First-principles data

Within r2SCAN+D3(BJ), an atomically thin sheet of HfTiSnS6 (space group Cm, No. 8) (3 layers) is found to have a CBM effective mass of 0.57 m_0.
An atomically thin sheet of SnZnSSe (space group P3m1, No. 156) (3 layers) was studied in rVV10, where its CBM effective mass equals 0.16 m_0.
Within PBEsol+D3(BJ), MgCu2SiS2TeSe (space group Cm, No. 8) is found to have a CBM effective mass of 0.27 m_0.
Within hybrid DFT (HSE06), GaB2P2Sb (space group P3m1, No. 156) is found to have a CBM effective mass of 0.32 m_0.
Pb3Zn2S5 (space group C2/m, No. 12) was studied in rev-vdW-DF2, where its CBM effective mass equals 0.20 m_0.
Within DFT-PBEsol, Na2Pb2S3 (space group C2/m) is found to have a CBM effective mass of 0.49 m_0.
Within HISS, PbSnPo2 (space group R-3m, No. 166) (remark: doubtful: the gap is so narrow that the bands may be inverted) is found to have a CBM effective mass of 0.08 m_0.
Within HISS, SrThBr6 (space group Pmma, No. 51) is found to have a CBM effective mass of 1.31 m_0.
Within mBEEF, a sheet of Hf3S5Te (space group P31m) (1 layer) is found to have a CBM effective mass of 0.44 m_0.
GaAlBAs2P (space group C2, No. 5) was studied in DFT-PBEsol (remark: doubtful: it relaxed to a cell whose proportions differ from the given one's by over 8%), where its CBM effective mass equals 0.40 m_0.
Mg4N2HF (space group Imma, No. 74) was studied in optB88-vdW, where its CBM effective mass equals 0.75 m_0.
Within r2SCAN+D3(BJ), Hf3Zr2S5Se5 (space group Cm, No. 8) (remark: doubtful) is found to have a CBM effective mass of 0.56 m_0.
Rb2Co2NiS4 (space group Fmmm, No. 69) was studied in HSE12s, where its CBM effective mass equals 0.83 m_0.
Within DFT (r2SCAN), Rb2CdPb (space group Cmcm) (remark: doubtful: the gap is so narrow that the bands may be inverted) is found to have a CBM effective mass of 0.64 m_0.
Within DFT (r2SCAN), PdTl2BrCl5 (space group I4mm, No. 107) is found to have a CBM effective mass of 0.59 m_0.
Rb2MgFeH6 (space group P-3m1) was studied in r2SCAN+rVV10, where its CBM effective mass equals 1.45 m_0.
YTlGeBr6 (space group P312) was studied in DFT (r2SCAN), where its CBM effective mass equals 1.01 m_0.
Within DFT (LDA), YSc2InN4 (space group C2/m, No. 12) is found to have a CBM effective mass of 0.43 m_0.
Sr4BiSbO (space group Cmcm, No. 63) was studied in DFT (r2SCAN), where its CBM effective mass equals 0.24 m_0.
Sr3CoC3N3 (space group P63/m, No. 176) was studied in DFT (r2SCAN), where its CBM effective mass equals 0.90 m_0.
Pd3Zn2O8 (space group C2/m, No. 12) was studied in DFT-PBEsol (remark: doubtful), where its CBM effective mass equals 0.88 m_0.
Within DFT (LDA), Rb2CdF2Cl2 (space group I4/mmm, No. 139) is found to have a CBM effective mass of 0.46 m_0.
A sheet of CdI2 (space group P-3m1) (2 layers) was studied in rVV10, where its CBM effective mass equals 0.46 m_0.
Within revTPSS, Ir4Sb4SeS3 (space group R3) (remark: doubtful) is found to have a CBM effective mass of 0.86 m_0.
SnSi3O8 (space group P3, No. 143) was studied in DFT-PBEsol, where its CBM effective mass equals 0.73 m_0.
SnGeSe2 (space group P21/c, No. 14) was studied in rVV10, where its CBM effective mass equals 0.26 m_0.
Rb2CaH4 (space group I4/mmm, No. 139) was studied in r2SCAN+rVV10, where its CBM effective mass equals 0.77 m_0.
Li2TlI2Cl (space group I-42m, No. 121) was studied in DFT (r2SCAN), where its CBM effective mass equals 0.48 m_0.
BeZn3Te2S2 (space group Cmm2, No. 35) was studied in DFT-PBEsol, where its CBM effective mass equals 0.20 m_0.
Ge4TeS3Se4 (space group P1, No. 1) was studied in r2SCAN+D3(BJ), where its CBM effective mass equals 0.53 m_0.
MnPdPtO6 (space group P312) was studied in r2SCAN+rVV10, where its CBM effective mass equals 1.06 m_0.
A sheet of Ga2TeS (space group P-3m1) (1 layer) was studied in TM, where its CBM effective mass equals 0.22 m_0.